1. triclinic NiPdF<sub>10</sub> (space group No. 2): CHGNet 0.3.0 (machine-learned potential) (remark: doubtful: it includes the strain energy of another functional's geometry) mixing enthalpy with respect to C2/c PdF<sub>5</sub> and C2/c NiF<sub>5</sub> -18.05 meV per atom